According to DFT-PBEsol, tetragonal pentamolybdenum trisilicide (210) (I4/mcm, #140) has a work function of 4.59 eV.
According to DFT (r2SCAN), Mg3ScO4 (211) (Pm-3m, #221) has a work function of 3.58 eV.
At the DFT (r2SCAN) level, Zr8O2N (10-10) (P-3m1, #164) shows a work function of 3.16 eV.
At the r2SCAN+rVV10 level, Sc4TeS2 (023) (Cmcm, #63) shows a work function of 3.17 eV.
At the DFT (r2SCAN) level, Cu8As (111) (I4/mmm, #139) shows a work function of 4.56 eV.
According to r2SCAN+rVV10, the (10-1) surface of NaSn2Se3 (C2/m) has a work function of 4.45 eV.
According to DFT (LDA), Ta3Al (001) (Cmcm, #63) has a work function of 5.07 eV.
According to DFT (r2SCAN), the (11-21) surface of YPd2Al3 (P6/mmm) has a work function of 4.21 eV.
At the DFT (LDA) level, ZrTi2 (10-11) (P6/mmm, #191) shows a work function of 4.17 eV.
At the DFT (r2SCAN) level, Ti7Ta8PtC16 (1-31) (P-1, #2) shows a work function of 3.91 eV.
At the DFT (r2SCAN) level, CaNbPd6 (113) (P4/mmm, #123) shows a work function of 4.09 eV.
According to r2SCAN+rVV10, La4Mg3Sn (11-20) (R-3m, #166) has a work function of 3.11 eV.
At the DFT (r2SCAN) level, TiPtZn2 (021) (Cmcm, #63) shows a work function of 4.42 eV.
At the DFT (r2SCAN) level, the (001) surface of Ba2NbO4 (I4/mmm) shows a work function of 2.28 eV.
According to r2SCAN+rVV10, Hf3AlO (010) (Cmcm, #63) has a work function of 3.63 eV.
At the DFT (r2SCAN) level, ZrNi2B2 (103) (I4/mmm, #139) (treated as non-magnetic) shows a work function of 4.17 eV.
At the r2SCAN+rVV10 level, Cs2Sb3Te6 (131) (C2/m, #12) shows a work function of 4.28 eV.
According to r2SCAN+rVV10, Ta8Ru (301) (I4/mmm, #139) has a work function of 4.81 eV.
At the DFT (r2SCAN) level, the (40-1) surface of La2WN3 (C2/m) shows a work function of 2.63 eV.
At the DFT (r2SCAN) level, the (112) surface of α-MgPd3 (I4/mmm) shows a work function of 4.45 eV.
At the DFT (r2SCAN) level, the (103) surface of Ni4Pb3Sn (Pmmn) (no spin) shows a work function of 4.29 eV.
At the DFT (r2SCAN) level, ScCrC2 (10-14) (P63/mmc, #194) shows a work function of 3.41 eV.
At the DFT (r2SCAN) level, cubic Laves phase GdRh2 (110) shows a work function of 3.89 eV.
At the DFT (r2SCAN) level, Y4N3 (201) (C2/m, #12) shows a work function of 2.81 eV.
According to DFT (r2SCAN), TaSe4 (110) (P4/mcc, #124) has a work function of 4.10 eV.
At the DFT (r2SCAN) level, the (100) surface of Zr4SiAs (P4/mcc) shows a work function of 4.02 eV.
According to DFT (r2SCAN), the (010) surface of Pr2GaTe (Cmcm) has a work function of 3.61 eV.
At the r2SCAN+rVV10 level, BaAg3Zn2 (110) (Cmcm, #63) shows a work function of 3.05 eV.
According to DFT (r2SCAN), Nb6AlSn (210) (Pm-3, #200) has a work function of 4.18 eV.
At the DFT (r2SCAN) level, TiTaMo (11-2) (C2/m, #12) shows a work function of 4.60 eV.
At the DFT (r2SCAN) level, hexagonal MnNiGa (10-13) shows a work function of 4.27 eV.
According to DFT (r2SCAN), CuAl2-type Ta2Ni (103) (treated as non-magnetic) has a work function of 4.16 eV.